Computed values

Q: What does r2SCAN+U give for Cu2O4Ti (C2/m, monoclinic)?
A: The volume is 11 A^3/atom.

Q: What does DFT-r2SCAN give for Co2LiRh (P3m1, trigonal)?
A: The volume is 12 A^3/atom.

Q: What does r2SCAN+U give for O2PdTi (Pmma, orthorhombic)?
A: The volume is 12 A^3/atom.

Task: estimate the DFT-r2SCAN result for BSc (R-3m, rhombohedral).
Answer: volume 14 A^3/atom